DFT results

DFT (PBEsol) gives carbon substituting for phosphorus (C<sub>P</sub>) in Cs<sub>2</sub>PtP<sub>2</sub> in C2/c, #15 (1 in 12) a substitution energy of 3.3 eV.
hybrid DFT (HSE06) predicts that Pd<sub>3</sub>S in Cmcm, #63 has a density of states within about 0.4 eV of the Fermi level of 0.289 states/eV per atom.
DFT (r2SCAN) predicts that bismuth substituting for tellurium (Bi<sub>Te</sub>) (next to 2 Ba and 2 La) in BaLa<sub>2</sub>Te<sub>4</sub> in Cmcm, #63 (1 in 16) has a substitution energy of 2.5 eV.
vdW-DF-C09 predicts that the (101) surface of SrRuZnP in P4/nmm (11.1 Å film) has a work function of 3.0 eV.
DFT (PBEsol) predicts that In<sub>4</sub>Sn<sub>2</sub>GaBi in P-4m2, #115 has a density of states within about 0.4 eV of the Fermi level of 0.497 states/eV per atom.
DFT (PBEsol) predicts that Ti<sub>5</sub>Si<sub>3</sub> in P6<sub>3</sub>/mcm, #193 has a density of states within about 0.4 eV of the Fermi level of 0.704 states/eV per atom.
hybrid DFT (HSE06) predicts that SrNb<sub>5</sub>O<sub>8</sub> in P4/m, #83 has a density of states within about 0.4 eV of the Fermi level of 0.124 states/eV per atom.
DFT (LDA) predicts that a (10-10) slab of CrRu<sub>2</sub> in P6<sub>3</sub>/mmc, #194 (10.7 Å film) has a density of states within about 0.2 eV of the Fermi level of 0.976 states/eV per atom, a spin polarisation near the Fermi level of 22.69 % and a largest spin moment on one atom of 2.190 μB.
DFT (PBEsol) gives InGa4Bi in P6/mmm a formation energy of 0.1 eV/atom.
hybrid DFT (HSE06) gives a (100) slab of NbRuNiAl in I-4m2, #119 (4.0 Å film) a calculated band gap of 0.0 eV.
optB88-vdW predicts that a (001) slab of Ti<sub>3</sub>Cu<sub>2</sub>Al<sub>4</sub> in C2/m, #12 (13.5 Å film) (remark: doubtful: it includes the strain energy of another functional's geometry) has a surface energy of 1.7 J/m2.
DFT (PBEsol) gives a neutral native gallium interstitial (Ga<sub>i</sub>) in Ga<sub>2</sub>Al<sub>2</sub>P<sub>3</sub>As in Pm, #6 (32-atom cell, from the pure elements) (remark: doubtful) a formation energy of 2.8 eV.
hybrid DFT (HSE06) gives a neutral Y interstitial in Y5Au2Sb in I4/mcm (32-atom cell) a density of states within about 0.4 eV of the Fermi level of 0.568 states/eV per atom.
r²SCAN-L gives SrAu<sub>5</sub>Zn in I-4m2, #119 a density of states within about 0.2 eV of the Fermi level of 0.362 states/eV per atom.
DFT (r2SCAN) predicts that CsRbInBiI<sub>6</sub> in R3, #146 has a mean electron effective mass of 0.22 m_e.
DFT (LDA) predicts that tellurium substituting for tin (Te<sub>Sn</sub>) in rutile SnO<sub>2</sub> (1 in 8) has a substitution energy of 2.8 eV.
DFT (r2SCAN) predicts that the (110) surface of Pt4Cu in I4/m (12.9 Å film) has a work function of 5.4 eV.
r²SCAN+SOC gives a (110) slab of LaYAg<sub>2</sub> in Fm-3m, #225 (5.2 Å film) a work function of 3.0 eV.
DFT (r2SCAN) predicts that SrYMg<sub>4</sub>Pt<sub>2</sub> in Pm, #6 has a volume of 23 Å³/atom.
r²SCAN+SOC predicts that a (110) slab of CuGaGe in F-43m, #216 (4.1 Å film) has a calculated band gap of 0.0 eV.
hybrid DFT (HSE06) predicts that a neutral vacant tantalum site (Vac<sub>Ta</sub>) (site 2 of 3) in Ta<sub>3</sub>Nb<sub>3</sub>W<sub>2</sub>C<sub>4</sub> in P3m1, #156 (48-atom cell) has a density of states within about 0.4 eV of the Fermi level of 0.332 states/eV per atom.
DFT (r2SCAN) gives indium substituting for silver (In<sub>Ag</sub>) (site 1 of 3) in SrAg<sub>6</sub>As<sub>2</sub> in P4/mmm, #123 (1 in 24) a density of states within about 0.4 eV of the Fermi level of 0.312 states/eV per atom.
DFT (PBEsol) gives Ti2CrRh in P4/mmm a density of states within about 0.4 eV of the Fermi level of 0.803 states/eV per atom.
HISS gives LaCu<sub>3</sub>P<sub>2</sub> in C2/m, #12 a calculated band gap of 0.0 eV.
OFR2 predicts that MnSi<sub>2</sub> in I4/mmm, #139 has a net magnetic moment of 0.3 μB/atom.
vdW-DF2 gives WPt in Pmma, #51 a volume of 17 Å³/atom.
hybrid DFT (HSE06) predicts that a (11-20) slab of LiLuTe<sub>2</sub> in R-3m, #166 (14.7 Å film) has an ionization energy of 5.2 eV.
SevenNet-0 (machine-learned potential) predicts that TiRuRhIn in F-43m has a shear modulus (Hill average) of 16.11 GPa, a Young's modulus (Hill average) of 46.97 GPa, an elastic constant C11 of 220.0 GPa, an elastic constant C12 of 168.8 GPa, an elastic constant C44 of 11.69 GPa and a Poisson's ratio (Hill average) of 0.458.
HSE12s gives a (100) slab of Pt<sub>4</sub>Ni<sub>3</sub>Ga in I4/mmm, #139 (3.8 Å film) (remark: doubtful: the cells may be in different spin or electronic states, so their differences needn't come from the stated change) a density of states within about 0.2 eV of the Fermi level of 0.338 states/eV per atom, a spin polarisation near the Fermi level of -4.00 % and a largest spin moment on one atom of 1.757 μB.
DFT (r2SCAN) predicts that arsenic substituting for sulfur (As<sub>S</sub>) (site 3 of 4) in MgZn<sub>4</sub>S<sub>4</sub>Te in R3m, #160 (1 in 16) (remark: doubtful) has a net spin moment of the cell of 0.344 μB and a largest spin moment on one atom of 0.036 μB.
vdW-DF3-opt1 gives a (100) slab of BaSc<sub>2</sub>As<sub>2</sub> in I4/mmm, #139 (8.8 Å film) a density of states within about 0.2 eV of the Fermi level of 1.232 states/eV per atom.
DFT (PBEsol) predicts that a (10-11) slab of Co<sub>4</sub>Cu in R-3m, #166 (8.5 Å film) has a work function of 4.6 eV.